Compound; System; Theory; Remark; Lower bound on log10 of the TiN(100):SiO2 uptake-rate ratio at 550 °C; Upper bound on log10(r_TiN(100)/r_SiO2) at 550 °C
TiN(100) (bare) versus OH-terminated a-SiO2 at 4.1 per nm²; "initial uptake of MoCl5 after the inhibitor pyrrole (100 Pa; a layer with a one-molecule gap in each cell wherever it stays), p_precursor = 10 Pa"; transition-state theory on optB88-vdW//r2SCAN+rVV10 (no better than guessing on published processes); "r2SCAN+rVV10 missed its lab check on sticking probabilities; first steps on ideal surfaces, not a film's selectivity; one patch of a glass that a learned potential made; the limits are for a further step that takes 1 s or no time; the slab has a lower form; this approach missed its lab check on selectivity; uptake on SiO2 is rough; uptake on TiN(100) may be too high"; -0.6; 1.0